First-principles data

Crystal; Theory; Remark; Energy of dimerization per dimer, negative for a bound dimer [eV]
gaseous GaFCl2; rev-vdW-DF2//r²SCAN+rVV10; only r2SCAN+rVV10 has a lab check's verdict; -1.42